| Formula | Space group | System | Method | Result |
|---|---|---|---|---|
| Au2Cd3 | P-3m1 | (11-20) surface | r2SCAN meta-GGA | surface energy 0.8 J/m2 |
| Sr4ZrN4 | P-1 | - | r²SCAN+rVV10 | bulk modulus 76 GPa |
| LaPdSbO6 | P312 | - | r2SCAN meta-GGA | net moment 0.0 μB/atom |
| L21 Cu2ZrAl | - | - | r2SCAN meta-GGA | density 6.82 g/cm³; energy above competing phases 8 meV/atom; cohesive energy 4.66 eV/atom; states at Fermi level 0.30 per eV per atom |
| Ca2HgZnS4 | I-42m | - | r2SCAN meta-GGA | net moment 0.0 μB/atom |
| Ti4GaC3 | P6_3/mmc | - | r2SCAN meta-GGA | net moment 0.0 μB/atom |
| Cu2HfGa | Fm-3m | (110) face | r2SCAN meta-GGA | work function 4.4 eV |
| hcp Hf | P63/mmc | (21-30) surface | r2SCAN meta-GGA | surface energy 2.0 J/m2 |